Calculated properties

Palladium on the molybdenum site in Mo2N (space group I41/amd) was studied in RPBE on r2SCAN geometries (remark: not checked against measurements; the host's order may not be its lowest; the perfect host can distort, which makes this less sure; may not be converged with the cell's size), where its solution energy of Pd relative to bulk Pd and bulk Mo equals 0.57 eV. Within optB86b-vdW on r2SCAN geometries, iridium on the aluminum site in NiAl (space group Pm-3m) (remark: not checked against measurements) is found to have a solution energy of Ir relative to bulk Ir and bulk Al of 1.42 eV. Within optB86b-vdW on r2SCAN geometries, indium on the tantalum site in TaSi2 (space group P6222) (chemical potentials bounded by the elemental phases or spontaneous vacancy formation, competing compounds not considered) (remark: not checked against measurements) is found to have a defect formation energy of dissolved In, Ta-rich chemical potentials, bulk In reference of 4.76 eV and a defect formation energy of dissolved In, Si-rich chemical potentials, bulk In reference of 3.40 eV. Within HSE06 on r2SCAN geometries, an extra Zn atom in amorphous WO3 (charge +2, Fermi level at mid-gap, mean over cells' lowest sites) (remark: not checked against measurements; a learned potential made the glass; the glass settled further in some cells) is found to have an incorporation energy relative to an isolated Zn atom of -6.11 eV. Within PBEsol on r2SCAN geometries, interstitial Si in Ta5N6 (space group P63/mcm) (remark: not checked against measurements) is found to have a dissolution energy of Si, referenced to bulk Si of 2.40 eV. F trapped at a vacancy of Ti in Ti2AlN (space group P63/mmc) (1 Al and 2 Ti around F, counting Ti vacancy formation relative to pure Ti, F supplied by HF with loss of H2) was studied in RPBE on rescaled r2SCAN geometries (remark: not checked against measurements), where its solution energy without ZPE correction equals 2.98 eV and its solution energy E_sol with r²SCAN ZPE equals 2.94 eV. Within RPBE on r2SCAN geometries, an interstitial gold atom in Pd2Si (space group P-62m) (remark: not checked against measurements) is found to have a dissolution energy of Au, referenced to bulk Au of 0.62 eV. an interstitial Cr solute atom in hydrogenated amorphous silicon carbonitride SiCN:H (39% H) (charge q = +1, EF − E_VBM = Eg/2, mean of the per-cell minimum-energy sites) was studied in r²SCAN (remark: not checked against measurements; the glass is a bond-switching model), where its heat of solution relative to bulk Cr equals 2.28 eV and its incorporation energy relative to an isolated Cr atom equals -1.21 eV. An interstitial gallium atom in TiC (space group Fm-3m) was studied in optB86b-vdW on r2SCAN geometries (remark: not checked against measurements; it pushes an atom of C off its site), where its dissolution energy of Ga, referenced to bulk Ga equals 6.02 eV. Within RPBE on rescaled r2SCAN geometries, an interstitial iodine atom in RhSi (space group Pnma) (energetically most favorable site, gaseous I2 as the I reservoir) (remark: not checked against measurements; the lowest interstitial has a host atom off its site, which may take a high barrier to reach; the small cell strains the interstitial, raising its energy) is found to have a solution energy without ZPE correction of 6.03 eV and a solution energy E_sol with r²SCAN ZPE of 6.05 eV. Within RPBE on r2SCAN geometries, silver on the boron site in HfB2 (space group P6/mmm) (remark: not checked against measurements; may not be converged with the cell's size) is found to have a solution energy of Ag relative to bulk Ag and bulk B of 5.86 eV. An interstitial fluorine atom in Ta2C (space group P-3m1) (lowest-energy site, F coordinated by 4 Ta, F from HF with H2 released) was studied in PBEsol on rescaled r2SCAN geometries (remark: not checked against measurements), where its solution energy without ZPE correction equals 1.95 eV and its solution energy E_sol with r²SCAN ZPE equals 1.94 eV.